Q: What does a mean-field microkinetic model on optB88-vdW//rev-vdW-DF2 (worse than guessing on published processes) give for thermal ALD of Ni2Al3 on Al-terminated Ni2Al3(10-11) from Ni(PF3)4, then AlI3, then H2 (doses: 10 Pa for 2 s then 100 Pa for 10 s then 100 Pa for 10 s, with 5 s purges) (remark: this model missed its lab check; no growth of Ni2Al3, with solid AlF3 favoured; that may be false, as this functional puts deposition too far uphill)?
A: The net GPC (Al, 100 °C) is 0.00 atoms/nm² and the net GPC (Ni, 100 °C) is 0.00 atoms/nm².

Task: estimate the result of a mean-field microkinetic model on optB88-vdW//rev-vdW-DF2 (worse than guessing on published processes) for thermal ALD of CuAl2 on Al/Cu-terminated θ-CuAl2(101) from [Cu(Me-amd)]2, then AlH(CH3)2 (doses: 10 Pa for 2 s then 100 Pa for 10 s, with 5 s purges, Me-amd: N,N'-dimethylacetamidinate) (remark: this model missed its lab check; growth from the precursor alone may be false; the precursor already loosens a ligand as it lands; the model has no sink for the precursor's carbon, so any that stays limits growth; saturation is unsure, as dense layers rebuild the surface; unlimited, CVD-like growth from an endless supply of gas, off the film's composition, with solid C favoured; the amount may depend on the film's assumed reach; the co-reactant alone keeps depositing its own metal).
Answer: net GPC (Al, 400 °C) 1.9e+06 atoms/nm² and net GPC (Cu, 400 °C) 53 atoms/nm²

Q: What does a mean-field microkinetic model on r2SCAN+rVV10//rev-vdW-DF2 (worse than guessing on published processes) give for the three-step Ru(acac)3/Al(CH$_{3}$)$_{2}$Cl/H$_{2}$ thermal ALD process for RuAl on Al-terminated RuAl(100) (doses: 10 Pa for 2 s then 100 Pa for 10 s then 100 Pa for 10 s, with 5 s purges, acac: acetylacetonate) (remark: this model missed its lab check; the model has no sink for the precursor's carbon, so any that stays limits growth; saturation is unsure, as dense layers rebuild the surface; no growth of RuAl, with solid C favoured; that may be false, as this functional puts deposition too far uphill)?
A: The net GPC (Al, 100 °C) is 0.00 atoms/nm² and the net GPC (Ru, 100 °C) is 0.00 atoms/nm².

Q: What does a mean-field microkinetic model on optB88-vdW//rev-vdW-DF2 (worse than guessing on published processes) give for thermal ALD of NiAl on Al-terminated NiAl(100) from Ni(Me-amd)2, then Al(C2H5)3 (doses: 10 Pa for 2 s then 100 Pa for 10 s, with 5 s purges, Me-amd: N,N'-dimethylacetamidinate) (remark: this model missed its lab check; growth from the precursor alone may be false; the precursor already loosens a ligand as it lands; the model has no sink for the precursor's carbon, so any that stays limits growth; no growth of NiAl, with solid C favoured; that may be false, as this functional puts deposition too far uphill; the co-reactant alone keeps depositing its own metal; not yet steady; a gap in growth may be false, as a full layer can jam in the model)?
A: The net GPC (Al, 300 °C) is 0.067 atoms/nm² and the net GPC (Ni, 300 °C) is 0.043 atoms/nm².